wurtzite GaN, (As_N + Sc_Ga) complex, charge +2, spin 1, about Cs symmetry, nucleus: Ga with 4 N at 1.92 to 1.97 Å, 5.01 Å from the atom with the most spin, mean of 2 alike by r²SCAN on HSE06 geometries (remark: rough, as it's sensitive to the k-mesh; the isotropic part lacks core polarization; in a test radical the isotropic part was over 25% off the all-electron value) => isotropic ⁶⁹Ga hyperfine coupling a -11.2 MHz, axial ⁶⁹Ga hyperfine coupling b (A∥ = a + 2b) 2.46 MHz